With DFT (r2SCAN), we obtain for an O atom (neighbours Ga at 1.84 Å (which has 4 O), Zn at 1.93 Å (4 O), Zn at 2.05 Å (4 O); 2.95 Å from the defect) at an O vacancy (charge 0; the missing O was bonded to 1 Ga and 3 Zn; nearest metals Zn at 1.7 Å, Zn at 1.8 Å, Ga at 1.8 Å, Zn at 2.6 Å and In at 3.4 Å) in InGaZnO4 with an amorphous structure (remark: such values missed their lab check; a learned potential made the glass) a ¹⁷O NMR quadrupolar coupling parameter C_Q of -3.26 MHz and an EFG asymmetry parameter η of 0.74.

Calculations on W solute in dimolybdenum nitride (Mo2N) (#141) (rich limits set by the pure elements or spontaneous vacancies, ignoring other compounds) with DFT (r2SCAN) (remark: not checked against measurements; the host's order may not be its lowest; the perfect host can distort, which makes this less sure; a lower, rearranged form of the interstitial may be missing; this route is in doubt) yield an activation energy for interstitial diffusion at equilibrium under Mo-rich conditions, referenced to the most stable site of 8.20 eV and an activation energy for interstitial diffusion at equilibrium under N-rich conditions, referenced to the most stable site of 8.22 eV.

With PBEsol on r²SCAN+rVV10 geometries, we obtain for a tetragonal BaTiO3(001) thin film (space group P4mm) with rhodium (001) top and bottom electrodes shorted together (16 cation planes thick, ending in TiO2 below and BaO above, fcc Rh strained to fit the film, abrupt single-domain model, polarized toward the top interface) (remark: not checked against measurements) an electric field across the film thickness (negative when opposing the polarisation) of 1.0 MV/cm.

Calculations on a recoiling O atom in Al2O3 (corundum structure, bonded to 4 Al, 190-atom cell at 0 K, kicked about 3° off [-1010], 48° from pointing at a bonded neighbour, on a line that passes 0.1 Å from the O atom 2.5 Å ahead, one trajectory after a recoil of 22.6 eV) with r²SCAN molecular dynamics yield a potential energy relative to the perfect crystal at 2.73 fs of 2.04 eV, a potential energy relative to the perfect crystal at 4.1 fs of 4.63 eV, a potential energy relative to the perfect crystal at 5.51 fs of 7.90 eV, a potential energy relative to the perfect crystal at 8.67 fs of 12.80 eV, a potential energy relative to the perfect crystal at 12.81 fs of 12.69 eV and a potential energy relative to the perfect crystal at 19.51 fs of 13.35 eV.

Calculations on the gas-phase reaction InMe2(SH) → InMe2 + SH with PBE0-D3(BJ) yield a r(In-S), leaving ligand, reactant geometry of 2.414 angstrom, a total Wiberg-Mayer bond index to the leaving ligand of 1.00, a relaxed force constant of the bond that breaks of 163 N/m, a Bader fragment charge of the leaving ligand before dissociation of -0.52 e and a De (frozen fragment geometries) of 347 kJ mol⁻¹.

With DFT (r2SCAN), we obtain for the (111) coherent twin boundary in ruthenium metal (Ru) (#225) (remark: rough) a dilatation normal to the fault plane of -0.04 angstrom.

With RPBE on r²SCAN geometries, we obtain for one impact of a neutral 4 eV Xe atom on clean (111) surface of platinum (incident at 45° from the normal, on a line that passes 1.71 Å from Pt at the top and 0.47 Å from Pt at the top, slab at 0 K, at the moment of the greatest force on the projectile) (remark: not checked against measurements; one trajectory, not a mean) a potential energy relative to the slab at rest and the projectile at infinity of 2.15 eV.

With scalar-relativistic ωB97M-V, we obtain for an isolated neutral He–Si atom pair (lowest electronic state found, relative to the separate atoms) (remark: not checked against measurements) an interatomic potential at 1.2 Å of 3.647 eV, an interatomic potential at 1.3 Å of 2.443 eV, an interatomic potential at 1.4 Å of 1.684 eV, an interatomic potential at 1.5 Å of 1.186 eV, an interatomic potential at 1.6 Å of 0.846 eV and an interatomic potential at 1.8 Å of 0.432 eV.

Calculations on the etch step (*O)3SiF + HF(g) + HF(g) → (*O)2SiF2 + *OH + HF(g) (HF breaking the Si-O back bond, with a second HF as the proton's relay) on a-SiO2 (1.4 free OH nm⁻²) (at the Si that starts bonded to F at 1.58, O at 1.63, O at 1.63 and O at 1.65 Å, whose 1.65 Å bond breaks, 1.45 nm² cell) with HSE06-D3(BJ)//r²SCAN+rVV10 (remark: not checked against measurements; one patch of a glass that a learned potential made; one site of one small amorphous model; the surface is metastable, as it has a lower form) yield a reaction energy ΔE at the most favourable site found (isolated reactants to isolated products) of -2.05 eV.

Calculations on N2H4 on the (111) surface of rhodium with optB88-vdW//rev-vdW-DF2 (remark: the same calculation in rev-vdW-DF2 missed its lab check on binding energies) yield a Gibbs adsorption energy within the harmonic approximation at 200 °C and 10 Pa of -0.24 eV, a Gibbs adsorption energy within the harmonic approximation at 300 °C and 10 Pa of 0.01 eV and a Gibbs adsorption energy within the harmonic approximation at 400 °C and 10 Pa of 0.26 eV.

With PBE0-D3(BJ)/SMD//B3LYP-D4 with 12 explicit outer waters, we obtain for the aqueous half-reaction [Co(NH3)6]³⁺ + e⁻ ⇌ [Co(NH3)6]²⁺ (remark: the method's mean absolute error on like measurements is 0.19 V; a structure keeps a stray imaginary mode) a standard half-cell reduction potential versus SHE of 0.34 V.

Calculations on polar orthorhombic (Pca21) HfO2 with Si on 6.25% of the cation sites, with the dopants filling adjacent cation planes in turn, normal to the polar phase's c axis (stress-free, Hf30Si2O64 cell, single domain, axis 1 the long one and 3 along the polarization as counted from fluorite) with DFT-PBEsol (remark: not checked against measurements) yield a stiffness tensor element c44 of 80 GPa, a stiffness tensor element c55 of 55 GPa and a stiffness tensor element c66 of 103 GPa.